Computed values

| Compound | Symmetry | Case | Method | Remark | Result |
|---|---|---|---|---|---|
| TaCo2Ga intermetallic | Fm-3m | (110) slab, film thickness 8.3 Å | r2SCAN | - | density of states within about 0.2 eV of the Fermi level 0.521 states/eV per atom; spin polarisation near the Fermi level 7.24 %; largest spin moment on one atom 1.069 μB |
| MgYPdAu intermetallic | - | (110) surface slab, thickness of about 12 Å, with substitution of the outermost Au by Ag | PBEsol | - | density of states within about 0.2 eV of the Fermi level 0.614 states/eV per atom |
| LaNi3Zn2 intermetallic | - | (110) surface slab, around 12 Å in thickness, indices relative to the ordered structure's axes, outermost Ni exchanged for Co | PBEsol | - | density of states within about 0.2 eV of the Fermi level 0.731 states/eV per atom; spin polarisation near the Fermi level -17.88 %; largest spin moment on one atom 0.931 μB |
| YSc2ZrSb2 (yttrium scandium zirconium antimonide) | I4mm | (100) slab, film thickness 8.3 Å | LDA | - | density of states within about 0.2 eV of the Fermi level 1.287 states/eV per atom |
| CuPtSb (copper platinum antimonide) | Cmce | (001) slab, film thickness 9.7 Å | PBEsol | - | density of states within about 0.2 eV of the Fermi level 0.491 states/eV per atom |
| RuCo3Ni3 intermetallic | R3m | - | r2SCAN | - | density of states within about 0.2 eV of the Fermi level 1.123 states/eV per atom; spin polarisation near the Fermi level -54.83 %; largest spin moment on one atom 1.999 μB |
| Pd5NiGeSi2 | Amm2 | (010) surface, 22.5 Å film | HSE03 | - | density of states within about 0.2 eV of the Fermi level 0.179 states/eV per atom |
| Zr2C | R-3m | (11-20) surface, 8.3 Å film | MS0 | - | density of states within about 0.2 eV of the Fermi level 0.769 states/eV per atom |
| Pt5In intermetallic | - | (010) surface slab, film thickness ~12 Å | mTASK | - | density of states within about 0.2 eV of the Fermi level 0.824 states/eV per atom |
| YZn2Ga2 intermetallic | I4/mmm | (100) slab, film thickness 10.1 Å | PBEsol | doubtful | density of states within about 0.2 eV of the Fermi level 0.527 states/eV per atom |
| HfTaGaC (hafnium tantalum gallium carbide) | P-3m1 | - | PBEsol | - | density of states within about 0.2 eV of the Fermi level 0.279 states/eV per atom; shear modulus (Hill average) 119.8 GPa; Young's modulus (Hill average) 293.0 GPa; elastic constant C11 336.8 GPa; elastic constant C12 91.48 GPa; elastic constant C13 109.0 GPa |
| AgCu intermetallic | P4/nmm | - | r2SCAN | - | density of states within about 0.2 eV of the Fermi level 0.283 states/eV per atom |
| SmPtSi | I41md | - | PBEsol | - | density of states within about 0.2 eV of the Fermi level 3.609 states/eV per atom; spin polarisation near the Fermi level 85.47 %; largest spin moment on one atom 5.507 μB |
| Y3RhPd2InSn2(010) | Amm2 | film thickness 19.9 Å | vdW-DF-cx | doubtful | density of states within about 0.2 eV of the Fermi level 0.479 states/eV per atom |
| TaMoN | P4/nmm | (110) surface, 6.5 Å film | HSE12s | - | density of states within about 0.2 eV of the Fermi level 0.366 states/eV per atom |
| Ru2CoCuAl2 intermetallic | P4/mmm | (101) slab, film thickness 8.3 Å | HSE06 | - | density of states within about 0.2 eV of the Fermi level 0.537 states/eV per atom |